First-principles data

Formula, Case, Theory, Remark, ⁴⁷Ti principal hyperfine coupling constant (smallest in magnitude) [MHz], Intermediate-magnitude principal value of the ⁴⁷Ti hyperfine tensor [MHz], ⁴⁷Ti hyperfine matrix eigenvalue with the largest absolute value [MHz], Core-polarization contribution to the ⁴⁷Ti isotropic hyperfine coupling [MHz]
rutile TiO2, "Tc_{Ti} center, charge -1, spin 1, about D2h symmetry, nucleus: Ti with 6 O at 1.86 to 2.05 Å, 2.84 Å from the atom with the most spin, mean of 2 alike", HSE06 hybrid DFT, "hardly checked against measurements for such a metal; much of the isotropic part may be the PAW potential's error; the orbital term is left out, and may be large", -0.32, -1.11, -1.69, -1.24
antiferrodistortive TiSrO3, "Co_{Ti} center, charge -2, spin 3/2, about Ci symmetry, nucleus: Ti with 6 O at 1.82 to 2.05 Å, 3.85 Å from the atom with the most spin, mean of 2 alike", HSE06 hybrid DFT, hardly checked against measurements for such a metal; some of the distortion may be the host's own, -0.83, -0.91, -1.49, 0.23
hafnon (HfSiO4), "Ti_{Hf}–V_{Si}, charge -1, spin 1/2, about C2v symmetry, nucleus: Ti with 6 O at 1.75 to 2.37 Å, part of the defect, 3.43 Å from the atom with the most spin", HSE06 hybrid DFT, transition-metal guests' couplings missed their lab check, 0.09, 0.11, -0.13, 0.01